First-principles data

Within OFR2, iridium zinc germanide (IrZn$_2$Ge) [P6$_3$/mmc] is found to have a V/N of 15.3 Å³/atom.
Within SevenNet-l3i5 (machine-learned potential), thorium osmium hydride (ThOsH$_6$) [R$\bar{3}$m] (2 GPa) is found to have a min. optical phonon freq. at Γ (imag. as negative) of 17.16 1/cm.
Cu2In [R3m] was studied in HSE06 hybrid DFT, where its formation energy equals 0.15 eV per atom. In the lab, Cu2In (η, P63/mmc) shows a formation enthalpy of -24 kJ/mol.
Within TM, the Mn-Fe-Pt compound MnFePt$_2$ [I$\bar{4}$m2] is found to have a N(E) within ~0.2 eV of E$_F$ of 0.585 states/eV per atom, an average band velocity magnitude at E$_F$ of 3.791 10⁵ m/s, a spin polarisation near the Fermi level of 49.15 % and a highest spin magnetic moment among all atomic sites of 3.548 μ_B.